Computed values

With r²SCAN+rVV10, we obtain for CoSBr (Pmmn) a mh* along b of 0.10 m_e, an effective mass of holes in the a direction of 5.9 m_e and a m*h,∥c of 7.2 m_e.
With r²SCAN+rVV10, we obtain for SrPuO2I (P21/m) a mh* along b of 29 m_e.
Calculations on TmKGeCl6 (P312) with r²SCAN+rVV10 yield a hole eff. mass (ab plane) of 9.6 m_e and a m*h,∥c of 7.2 m_e.
Calculations on SnZnCa2F8 (P2/m) with r²SCAN yield a hole effective mass at 9° from the a axis of 1.5 m_e and a hole eff. mass (9° from ab-plane normal) of 2.6 m_e.
With r²SCAN, we obtain for RhF3 (rhodium trifluoride) (R-3c) a hole eff. mass (ab plane) of 3.7 m_e and a m*h,∥c of 3.2 m_e.
Calculations on Na2Tl(CO3)(PO4) (P21/m) with r²SCAN yield an effective mass of holes in the a direction of 11 m_e.
Calculations on Ca(SH)2 (P-3m1) with r²SCAN+rVV10 yield a hole eff. mass (ab plane) of 1.0 m_e and a m*h,∥c of 2.6 m_e.
Calculations on Ag2ZnO2 (P43212) with r²SCAN yield a hole eff. mass (ab plane) of 3.2 m_e and a m*h,∥c of 0.60 m_e.
With r²SCAN+rVV10, we obtain for PuNp2Rb3S6 (C2/m) a mh* along b of 1.3 m_e, an effective mass of holes in the a direction of 2.0 m_e and an effective hole mass along the ab-plane normal of 40 m_e.
Calculations on SnTeS4 (P2/m) with r²SCAN+rVV10 yield a hole effective mass at 12° from the a axis of 0.45 m_e, a mh* along b of 0.60 m_e and a hole eff. mass (12° from ab-plane normal) of 2.0 m_e.
With r²SCAN+rVV10, we obtain for Mg3BiSb (P3m1) a hole eff. mass (ab plane) of 1.1 m_e and a m*h,∥c of 0.10 m_e.
With r²SCAN+rVV10, we obtain for LaSb3Te6 (P21/m) a hole eff. mass (5° from c) of 0.39 m_e, a mh* along b of 0.86 m_e and a valence-band hole effective mass at an angle of 5° to the reciprocal axis a* of 2.8 m_e.
Calculations on Ca(OH)Cl (calcium hydroxychloride) (P63mc) with r²SCAN yield a hole eff. mass (ab plane) of 3.1 m_e and a m*h,∥c of 3.1 m_e.
With r²SCAN+rVV10, we obtain for SnGe2Te2Se (Cmc21) an effective mass of holes in the a direction of 0.55 m_e, a m*h,∥c of 0.56 m_e and a mh* along b of 0.57 m_e.
Calculations on C13H9NO2 (P21) with r²SCAN+rVV10 yield a mh* along b of 2.6 m_e and an effective mass of holes in the a direction of 3.4 m_e.
With r²SCAN+rVV10, we obtain for BiAgP2S6 (P-1) a hole mass mh at 11 degrees from [1−10] of 0.93 m_e, a hole mass mh at 5 degrees from [110] of 2.8 m_e and a m*h,∥c of 17 m_e.
With r²SCAN+U, we obtain for Fe2BaNaF9 (P21/c) a hole effective mass at 9° from the a axis of 6.0 m_e and a hole eff. mass (9° from ab-plane normal) of 33 m_e.
With r²SCAN, we obtain for Y2CuAuO4 (P-6m2) a hole eff. mass (ab plane) of 2.4 m_e.
With r²SCAN+U, we obtain for V2CdO4 (I41/a) a hole eff. mass (ab plane) of 12 m_e and a m*h,∥c of 5.8 m_e.
Calculations on CuAg2PO4 (P1) with r²SCAN yield an effective hole mass at 20 degrees from the direction perpendicular to the a–c plane of 1.8 m_e, a hole eff. mass (44° from ab-plane normal) of 4.0 m_e and a hole effective mass at 26° from the a axis of 7.3 m_e.
Calculations on CoSbF5 (C2/c) with r²SCAN+U yield a hole eff. mass (7° from c) of 9.0 m_e, a valence-band hole effective mass at an angle of 7° to the reciprocal axis a* of 26 m_e and a mh* along b of 40 m_e.
Calculations on ReO3Cl (P21/c) with r²SCAN+rVV10 yield a hole eff. mass (3° from ab-plane normal) of 3.7 m_e, a mh* along b of 5.2 m_e and a hole effective mass at 3° from the a axis of 11 m_e.
With r²SCAN, we obtain for ReZnF6 (R-3) a m*h,∥c of 19 m_e.
With r²SCAN, we obtain for Zn2AgF6 (C2/m) a hole mass mh at 17 degrees from [10−1] of 1.5 m_e and a mh* along b of 1.7 m_e.